formula  symmetry  functional  result
Tl5Ce2F12  C2/m  r2SCAN+U  mean Bader basin volume (Tl) 31.5 Å³; mean Bader basin volume (Ce) 15.3 Å³; mean Bader basin volume (F) 15.6 Å³
BaSrAg2O4  I4/mmm  DFT-r2SCAN  mean Bader basin volume (Ag) 17.4 Å³; mean Bader basin volume (Ba) 21.5 Å³; mean Bader basin volume (Sr) 17.0 Å³; mean Bader basin volume (O) 13.3 Å³
W5RhIr4  P4/mmm  DFT-r2SCAN  mean Bader basin volume (W) 13.3 Å³; mean Bader basin volume (Rh) 15.4 Å³; mean Bader basin volume (Ir) 16.6 Å³
ordered Hf0.25Zr0.75Nb2  R3m  DFT-r2SCAN  mean Bader basin volume (Hf) 18.0 Å³; mean Bader basin volume (Zr) 17.2 Å³; mean Bader basin volume (Nb) 21.4 Å³
Na3NpSn2Se6  C2/m  r2SCAN+rVV10  mean Bader basin volume (Na) 9.7 Å³; mean Bader basin volume (Np) 20.3 Å³; mean Bader basin volume (Sn) 21.7 Å³; mean Bader basin volume (Se) 35.9 Å³
CaCu4Si2  Cmmm  DFT-r2SCAN  mean Bader basin volume (Ca) 12.8 Å³; mean Bader basin volume (Cu) 13.8 Å³; mean Bader basin volume (Si) 17.8 Å³
V3OF11  P2_1  r2SCAN+U+rVV10  mean Bader basin volume (V) 6.5 Å³; mean Bader basin volume (O) 13.3 Å³; mean Bader basin volume (F) 13.6 Å³
Nd2Mn3Cu9As7  P-6  DFT-r2SCAN  mean Bader basin volume (Nd) 19.2 Å³; mean Bader basin volume (Mn) 12.2 Å³; mean Bader basin volume (Cu) 12.9 Å³; mean Bader basin volume (As) 20.8 Å³
NiPdTe  Pnma  DFT-r2SCAN  mean Bader basin volume (Ni) 11.4 Å³; mean Bader basin volume (Pd) 17.5 Å³; mean Bader basin volume (Te) 21.0 Å³
YScI6  C2  r2SCAN+rVV10  mean Bader basin volume (Y) 15.7 Å³; mean Bader basin volume (Sc) 11.4 Å³; mean Bader basin volume (I) 49.0 Å³
CaAu4Bi  F-43m  DFT-r2SCAN  mean Bader basin volume (Ca) 13.7 Å³; mean Bader basin volume (Au) 21.6 Å³; mean Bader basin volume (Bi) 27.4 Å³
ZrTiPdAg  P4mm  DFT-r2SCAN  mean Bader basin volume (Zr) 16.3 Å³; mean Bader basin volume (Ti) 14.4 Å³; mean Bader basin volume (Pd) 20.2 Å³; mean Bader basin volume (Ag) 19.8 Å³
C10H15N9Zn  P-1  r2SCAN+rVV10  mean Bader basin volume (Zn) 10.5 Å³; mean Bader basin volume (C) 9.2 Å³; mean Bader basin volume (N) 14.3 Å³; mean Bader basin volume (H) 6.2 Å³
K2In2GeO6  C2/m  DFT-r2SCAN  mean Bader basin volume (K) 18.7 Å³; mean Bader basin volume (In) 12.1 Å³; mean Bader basin volume (Ge) 6.5 Å³; mean Bader basin volume (O) 14.7 Å³
Ag3NSeO3  R3c  DFT-r2SCAN  mean Bader basin volume (Ag) 19.5 Å³; mean Bader basin volume (N) 12.3 Å³; mean Bader basin volume (Se) 8.8 Å³; mean Bader basin volume (O) 13.2 Å³
Sr2In3  Fdd2  DFT-r2SCAN  mean Bader basin volume (Sr) 22.4 Å³; mean Bader basin volume (In) 38.4 Å³
YMg3P3  P6_3/mmc  DFT-r2SCAN  mean Bader basin volume (Y) 15.5 Å³; mean Bader basin volume (Mg) 6.7 Å³; mean Bader basin volume (P) 39.9 Å³
MoRhCu  Imm2  DFT-r2SCAN  mean Bader basin volume (Mo) 13.6 Å³; mean Bader basin volume (Rh) 15.6 Å³; mean Bader basin volume (Cu) 11.5 Å³
Cs2Li2ZrTe4  C222  r2SCAN+rVV10  mean Bader basin volume (Cs) 40.9 Å³; mean Bader basin volume (Li) 4.1 Å³; mean Bader basin volume (Zr) 17.5 Å³; mean Bader basin volume (Te) 57.0 Å³
RbNa2AsO4  I-42m  DFT-r2SCAN  mean Bader basin volume (Rb) 24.7 Å³; mean Bader basin volume (Na) 9.2 Å³; mean Bader basin volume (As) 8.1 Å³; mean Bader basin volume (O) 18.4 Å³
BaCuBS3  C2/m  DFT-r2SCAN  mean Bader basin volume (Ba) 26.7 Å³; mean Bader basin volume (Cu) 16.5 Å³; mean Bader basin volume (B) 4.3 Å³; mean Bader basin volume (S) 28.4 Å³
BaAu5In2  Immm  DFT-r2SCAN  mean Bader basin volume (Ba) 26.2 Å³; mean Bader basin volume (Au) 24.5 Å³; mean Bader basin volume (In) 19.7 Å³
Rb2Li2GeO4  P-1  DFT-r2SCAN  mean Bader basin volume (Rb) 24.6 Å³; mean Bader basin volume (Li) 3.0 Å³; mean Bader basin volume (Ge) 8.2 Å³; mean Bader basin volume (O) 17.8 Å³
Pd9Si2  Pnma  DFT-r2SCAN  mean Bader basin volume (Pd) 15.7 Å³; mean Bader basin volume (Si) 9.4 Å³